Simulation summary

| compound | case | theory | remark | XPS chemical shift of Ni 2p3/2 from the substrate component [eV] |
|---|---|---|---|---|
| pristine nickel (111) substrate | surface Ni atom (bonded to H and 9 Ni; level with the adsorbate-free surface's top heavy atom; one of 2 alike) beside reacted EtSH (split into C2H5S (on Ni) and H (on Ni)), coverage 1.20 per nm² | RPBE ΔSCF on r2SCAN+rVV10 geometries | its lab check passed, but had no case like this; other products may be lower; about the mean of a spin-split line | -0.18 |